Formula  Symmetry  Case  Method  Remark  Result
HF attack on the germanium model cluster Ge(GeH3)(OH)2-GeH3 with Ge–Ge bond rupture in aqueous solution  -  etchant 1 mol dm⁻³, 1 additional explicit solvent water, direct route with no adduct  ωB97M-V/SMD//B3LYP-D4  this method missed its lab check  electronic energy of the reactant complex relative to the separated reactants -31.7 kJ/mol; electronic energy of the first transition state relative to the separated reactants (Ge-F forms, Ge-Ge breaks and H transfer) 124.3 kJ/mol; electronic energy of the intermediate relative to the separated reactants (with the bond broken and a new group on the center) 101.7 kJ/mol; electronic energy of the second transition state relative to the separated reactants (H transfer) 105.9 kJ/mol; electronic energy of the product complex relative to the separated reactants -47.2 kJ/mol
clean Ir(111)  -  ordered monolayer of the carboxylic acid C13H23F3O2 (R-COOH → RCOO* + ½ H2, R = 12,12,12-trifluorododecyl), 3.93 × 10¹⁴ molecules/cm², 1 per cell  optB88-vdW on rev-vdW-DF2 geometries  not checked against measurements; noisy by about 0.05 eV  work function of the uncoated surface 5.76 eV
P42/nmc-phase Hf0.5Zr0.5O2 whose cation sites are 6.25% Lu and whose O sites are 1.56% vacant, the vacancies compensating the dopant  -  in-plane cell vectors of the polar phase's (111) plane scaled by +2% biaxial strain, own orientation of lowest energy, one special quasi-random Hf15Zr15Lu2O63 cell  PBEsol  the same calculation in r2SCAN+rVV10 missed its lab check; the tetragonal cell is distorted, and is tetragonal only on average  energy relative to the polar Pca21 film 8.7 meV per formula unit
amorphous ternary oxide containing indium and zinc in a mole ratio of 1 to 2  -  In atom (bonded to 6 O; 3.34 Å from the defect) at an O vacancy with two H 4.1 and 4.2 Å away (charge 0; as two H on metals; the missing O was bonded to 4 In; the metals nearest to the vacant site are In at 2.3 Å, In at 2.6 Å, In at 2.6 Å, In at 2.8 Å and Zn at 3.0 Å)  LAK on r²SCAN geometries  such values missed their lab check, which had only other elements; a learned potential made the glass; the sign means little, as η is near 1  quadrupole coupling C_Q of ¹¹⁵In 199 MHz
a-In–Ga–Zn–O with cation ratio In:Ga:Zn = 2:3:1  -  O atom (of a hydroxyl; neighbours Ga at 1.90 Å (which has 5 O), In at 2.09 Å (6 O); H at 0.983 Å; 0.98 Å from the defect) at interstitial H (charge +1; as a hydroxyl; nearest metals Ga at 2.5 Å, Ga at 2.6 Å, Ga at 2.6 Å, Zn at 2.7 Å and In at 2.8 Å)  r2SCAN  not checked against measurements; a learned potential made the glass; without the cell's charged background, about 0.2 eV higher per unit of positive charge; with the core hole its sign may differ  initial-state O 1s binding-energy shift (relative to its element's mean in the defect-free film) 0.23 eV; initial-state O 1s binding-energy shift (relative to the same atom without the defect) 1.03 eV
overlayer of C2H5 on Al-terminated Ni2Al3(10-11)  -  slab cell with a surface area of 1.21 nm²  rev-vdW-DF2  not checked against measurements  mean formation energy per adsorbate (0.8 per nm², against CH4(g) and H2(g)) 0.47 eV; mean formation energy per adsorbate (2.5 per nm², against CH4(g) and H2(g)) 0.52 eV; mean formation energy per adsorbate (3.3 per nm², against CH4(g) and H2(g)) 0.52 eV; mean formation energy per adsorbate (4.1 per nm², against CH4(g) and H2(g)) 0.54 eV; mean formation energy per adsorbate (5.0 per nm², against CH4(g) and H2(g)) 0.65 eV; mean formation energy per adsorbate (5.8 per nm², against CH4(g) and H2(g)) 0.75 eV
gas-phase oxidative addition Ir(acac)(cod) + N2H4 → Ir(acac)(NH2)2(cod)  -  acac: acetylacetonate, cod: 1,5-cyclooctadiene  r²SCAN-D4//ωB97X-D3(BJ)  the same calculation in ωB97M-V missed its lab check on transition metals' reaction enthalpies  reaction enthalpy at 298 K -53.4 kJ/mol
clean Ru(0001)  -  band of the antisymmetric deformation of CH3 bonded to N (mixed with the umbrella of CH3 bonded to N; the higher in wavenumber of 2 such; 2 modes per cell) at the reacting site before the step SiMe3* → SiMe2* + Me* (earlier: SiMe3(NMe2) dissociates at its bond to NMe2), 1.0 nm² per periodic cell  r²SCAN+rVV10  such values missed their lab check in r2SCAN+rVV10  harmonic wavenumber (intensity-weighted mean) 1489 cm-1; harmonic wavenumber with D in place of H 1128 cm-1
Ni(EtCp)2 adsorbed on Ni/Si-terminated NiSi(010) (axes b < a < c)  -  -  optB88-vdW//rev-vdW-DF2  the same calculation in rev-vdW-DF2 missed its lab check  adsorption energy (negative if bound) -2.43 eV; formation energy (against Ni(s), CH4(g) and H2(g)) 12.62 eV
indium gallium zinc oxide  P2/m, monoclinic  substitutional N on the O site neighboring antisite Zn on the Ga sublattice (N_O–Zn_Ga), cation-ordered model, O sublattice site surrounded by 1 Ga + 3 In at 2.15 Å on average, spin moment 1 μB at charge +3 and 2 μB at charge +2, higher-energy local minimum at charge +2  DD-r²SCAN  it has rearranged away from the named sites; an unsure charge correction; from an extrapolated curve; such barriers missed their lab check, and real ones can be far lower  classical capture barrier from the configuration-coordinate curves (electron capture at charge +3) 0.02 eV; Marcus capture barrier (electron capture at charge +3) 0.04 eV; Marcus capture barrier (hole capture at charge +2) 1.30 eV
α-quartz SiO2  P3221  Mg on Si's site next to Mg on Si's site, charge -1, spin 1/2, about C1 symmetry, nucleus: O with 1 O at 1.32 Å and 1 Mg at 2.25 Å, part of the defect and with the most spin  r²SCAN on HSE06 geometries  -  quadrupole coupling eQVzz/h of ¹⁷O 18.5 MHz; net spin on the atom (in its Voronoi cell) 0.658 electrons
clean Ta(110)  -  ordered monolayer of the thiol C7H8S (R-SH → RS* + ½ H2, R = benzyl)  optB88-vdW on rev-vdW-DF2 geometries  this kind of calculation missed its lab check; at one density or more, a packing with broken molecules is lower, so the layer may not last; at one density or more, a ring has leant over, and binds through its carbons  packing density with the lowest energy per molecule (out of 3.72, 4.35 and 5.21) 3.72 molecules/nm²
association complex formed by SiHI2CH3 and Al(CH3)3 in the gas phase before they exchange ligands to yield SiI2(CH3)2 and AlH(CH3)2  -  calculated as a singlet  PW6B95-D3(BJ)//ωB97X-D3(BJ)  not checked against measurements  enthalpy at 298 K relative to the separated reactants -31.0 kJ/mol
slab model of the tetragonal Hf0.5Zr0.5O2 (001) surface (P42/nmc, free-standing, 6 cation layers)  -  indices based on a 3.6 × 3.6 × 5.2 Å unit cell, layered Hf/Zr ordering, 2 adsorbed NH3 per face, 26 Å² surface cell  one-shot HSE06 on r²SCAN+rVV10 orbitals and geometries  not checked against measurements; the bare film is only metastable; it may have no barrier to the lower form; only metastable  energy change from the bare film (per NH3 taken up, negative if favorable) -0.523 eV
elementary step CoH(PF3)4* → Co(PF3)4* + H* on CoSi(100) (Co/Si termination, I precoverage 3.8 nm⁻²)  -  slab cell with a surface area of 1.56 nm²  harmonic transition-state theory on r²SCAN+rVV10//rev-vdW-DF2  the same calculation in rev-vdW-DF2 missed its lab check on clean surfaces' barriers; the search may have missed a lower arrangement of the layer; the slab's lower magnetic state isn't used; may be too fast, as any rise to the separated fragments isn't counted  log10 of the forward rate constant in s⁻¹ (200 °C) 4.6; log10 of the forward rate constant in s⁻¹ (300 °C) 6.0; log10 of the forward rate constant in s⁻¹ (400 °C) 6.9
Ge,Ce-codoped polar orthorhombic ZrO2 (Pca2₁) with 6.25% Ge and 6.25% Ce on the cation sites  -  fully relaxed (zero stress), one Zr28Ge2Ce2O64 SQS realization, single ferroelectric domain, Voigt axes 1 ∥ long lattice vector and 3 ∥ P counted from fluorite  HSE06  not checked against measurements; the polar phase is strongly distorted  elastic constant C11 244 GPa; elastic constant C22 361 GPa; elastic constant C33 384 GPa; elastic constant C23 130 GPa; elastic constant C13 85 GPa; elastic constant C12 100 GPa
bixbyite indium sesquioxide  -  substitutional Mg on the In site neighboring substitutional Zr on the In site (Mg_In–Zr_In), charge +1, spin 1/2, on the In site with 6 O at a mean 2.18 Å and the In site with 6 O at a mean 2.19 Å, about C1 symmetry, nucleus: Zr with 6 O at 2.05 to 2.20 Å, part of the defect, 4.98 Å from the atom with the most spin  r²SCAN on HSE06 geometries  the isotropic part is numerically unsure by about 3 MHz; the isotropic part lacks core polarization; in a test radical the isotropic part was over 25% off the all-electron value  isotropic ⁹¹Zr hyperfine coupling a 0.00 MHz
vanadium aluminium carbide  P63/mmc, hexagonal  Ge diffusion by exchange with a vacancy, replacing aluminum, with an aluminum-site vacancy as its partner  RPBE on r²SCAN geometries  the same calculation in r2SCAN missed its lab check; diffusion in real samples may be far faster  activation energy of diffusion with equilibrium vacancies (against bulk Al) 3.21 eV
Zr adatom on W(110)  -  -  r²SCAN+rVV10  this method missed its lab check on barriers  hopping diffusion barrier in the easiest direction 0.454 eV
SiC  P63mc  6H polytype, in tension along [0001], other stresses relaxed  r2SCAN  -  lowest phonon frequency (over a small supercell's wavevectors without the translations, negative if imaginary, at 12.5% tensile strain) 4.02 THz
Al3O3N with an amorphous structure  -  reaction Al-O + HCl → Al-Cl + H-O of one molecule with one Al-O bond, for one typical Al–O bond of length 1.83 Å, Al bound to 4 O and 1 N, departing O bound to 3 Al, Al–O–Al angles of 114° and 129° to this bond  PBE0-D3(BJ) on r²SCAN+rVV10 geometries  a learned potential made the glass; the molecule falls apart with no barrier; the attacked bond doesn't fully break  computed gap of the cell at Γ (in the product) 5.75 eV
wurtzite ZnO  P63mc  Ga on Zn's site next to a vacancy of Zn, net spin 1 μB at charge 0 and 0 μB at charge -1  HSE06  such values missed their lab check  emission width at 0 K (electron capture at charge 0) 0.45 eV
a-In–Ga–Zn–O with cation ratio In:Ga:Zn = 3:1:1  -  In atom (bonded to 5 O; to 6 O without the defect; 2.63 Å from the defect) at an O vacancy (charge 0; the missing O was bonded to 2 In and 2 Zn; nearest metals Zn at 1.4 Å, Zn at 1.5 Å, In at 2.4 Å, In at 2.6 Å and Zn at 3.6 Å)  HSE06 on r²SCAN geometries  such values missed their lab check, which had only other elements; a learned potential made the glass  quadrupole coupling C_Q of ¹¹⁵In 180 MHz
hafnon (hafnium orthosilicate)  -  substitutional La on the Hf site neighboring a H interstitial defect (La_Hf–H_i), charge +2, spin 1, about C1 symmetry, nucleus: O with 1 Si at 1.66 Å and 2 Hf at 2.20 to 2.31 Å, 7.76 Å from the atom with the most spin  PBEsol on HSE06 geometries  the defect's images may have set the spin's place; the sign means little, as η is near 1  quadrupole coupling eQVzz/h of ¹⁷O -3.69 MHz
GaN(10-10) with all outermost Ga and N atoms singly capped by F and H respectively  -  etch step *Ga + *NH2 + HF(g) → *Ga-F + NH3(g) (HF turning NH2 into NH3; once the site has reacted with 1 HF), A_cell = 0.99 nm²  r²SCAN+rVV10  the saddle covers only a later part of the step; charges from the smooth valence density  Bader charge of the reacting N atom at the transition state -1.44 e; Bader charge of the reacting F atom at the transition state -0.81 e; Bader charge of the reacting H atom at the transition state 0.75 e
bare Ge(100), with buckled dimers (p(2×2))  -  C atom (in C4H10AlO; bonded to H, O and 2 C) of the adsorbed product of the step AlMe2(OiPr) → AlMe(OiPr)* + Me*, coverage 0.78 per nm²  HSE06 ΔSCF on r²SCAN+rVV10 geometries  its lab check passed, but had no case like this; the product may have lower forms; less sure, as electrons probably drifted into a level that the hole pulls down  core-level C 1s binding energy (from the vacuum level of the adsorbate-free surface, calibrated to one measured line) 291.78 eV
a-In–Ga–Zn–O with cation ratio In:Ga:Zn = 1:1:2  -  O atom (bonded to 4 Zn; 3.77 Å from the defect) at an O vacancy holding one H (charge -1; as H on metal; the missing O was bonded to 2 In and 2 Zn; nearest metals Zn at 1.9 Å, In at 2.1 Å, Zn at 2.7 Å, In at 3.0 Å and Ga at 3.2 Å)  HSE06 on r²SCAN geometries  such values missed their lab check; a learned potential made the glass; metals trap two of the electrons, and in HSE06 such forms are almost never as stable as charge +1  quadrupole coupling C_Q of ¹⁷O -1.82 MHz
extra hydrogen atom in an interstitial position near the boundary between HfO2 (amorphous) and WS2 (monolayer)  -  0.4 Å inside 1L WS2 from interface #2, 1 O neighbours at charge +1, 1 Hf neighbours at charge -1  HSE06+D3(BJ)  one site in one model; a metastable level; this method missed its lab check; includes rebonding  mass-weighted displacement ΔQ between the charge states (0/-1) 5.4 amu^½ Å
CH_ads on rhodium (100)  -  -  rev-vdW-DF2  this method missed its lab check  formation energy (against CH4(g) and H2(g)) 0.31 eV
P42/nmc-phase ZrO2 whose cation sites are 12.5% Sc and whose O sites are 3.12% vacant, the vacancies compensating the dopant  -  in-plane cell vectors of the polar phase's (111) plane scaled by -2% biaxial strain, own orientation of lowest energy, one special quasi-random Zr28Sc4O62 cell  r²SCAN+rVV10  -  volume per cation site 33.08 Å³; mean in-plane stress (positive if tensile) -2.4 GPa
Ag diffusion along the coincidence interface of Cu(111) with Ti(0001)  -  matched at 4:3 surface cells, rotated by 30°, Ti strained by -0.6% and -0.6%  PBEsol  the same calculation in r2SCAN missed its lab check; an idealized interface  activation energy including any defect formation (along [-101]) 1.46 eV; activation energy including any defect formation (along [1-21]) 1.46 eV
cubic indium(III) phosphide  F-43m, cubic  antisite P on the In sublattice neighboring substitutional Si on the In site (P_In–Si_In), charge +2, spin 1/2, about Cs symmetry, nucleus: In with 4 P at 2.55 to 2.62 Å, 6.15 Å from the atom with the most spin  PBEsol on HSE06 geometries  -  net spin on the atom (in its Voronoi cell) 0.020 electrons